Calculated properties

B3LYP gives KAlTi7O16 (space group No. 6) a formation energy from the elements of -3.27 eV/atom. r2SCAN predicts that Ba5Nb4O15 (space group P-3m1) has a formation energy from the elements of -3.21 eV/atom. In experiments on BiSe (P-3m1), the formation enthalpy is -48.1 kJ/mol (298.15 K, direct synthesis calorimetry). HSE06+D3 gives BiSe (space group No. 166) a formation energy from the elements of -0.02 eV/atom. When Al2O3 (α, R-3c) is measured, the formation enthalpy is -1675.7 kJ/mol, or -3.4735 eV/atom. r2SCAN gives Al2O3 (space group Cm) a formation energy from the elements of -3.27 eV/atom. r2SCAN gives Sc3SiN (space group Pm-3m) a formation energy from the elements of -1.23 eV/atom. r2SCAN predicts that Ni2Cu5Be (space group No. 123) has a formation energy from the elements of -0.10 eV/atom. r2SCAN gives La2ZnGaSiAsO2 (space group No. 160) a formation energy from the elements of -1.89 eV/atom. r2SCAN predicts that Ti3NbC2N2 (space group P4/mmm) has a formation energy from the elements of -1.37 eV/atom. r2SCAN predicts that Mg2ZnSb2 (space group No. 156) has a formation energy from the elements of -0.35 eV/atom. r2SCAN predicts that Rb2TaNbO6 (space group I4mm) has a formation energy from the elements of -2.76 eV/atom. r2SCAN gives La10Se9S10 (space group P-4) a formation energy from the elements of -2.17 eV/atom. When CuSeO3 (phase not stated) is measured, the formation enthalpy is -386.9 kJ/mol (single crystal, 298.15 K, solution calorimetry). r²SCAN+U gives orthorhombic perovskite CuSeO3 a formation energy from the elements of -0.86 eV/atom.